Calculated properties

TmCoB (space group P4/nmm) was studied in r2SCAN (remark: 4f levels left out), where its theoretical Eg equals 0.00 eV.
Within G0W0 with spin-orbit coupling, indium orthovanadate-V is found to have a theoretical Eg of 2.99 eV.
A (0001)-oriented surface of TmCuPb (space group P63mc) was studied in r2SCAN, where its surface energy σ equals 1.41 J/m^2.
HgAs2 (space group P-3m1) was studied in r2SCAN+rVV10, where its atomic volume equals 26.9 A^3/atom.